Calculated properties

Q: What does r2SCAN+rVV10 give for P6/mmm TiB2(10-12) on I-42m Cu2CdGeTe4(001)?
A: The shortest distance across is 2.07 Å and the interface dipole is -1.20 eV.

Task: estimate the r2SCAN+rVV10 result for Ir(111)/Bi<sub>2</sub>O<sub>3</sub>(010) (bismite structure) (remark: this method failed a lab check: a work of adhesion's change between two substrates).
Answer: work of separation 1.07 J/m², work of adhesion (at most twice the metal's surface energy) 1.07 J/m² and contact angle 129 degrees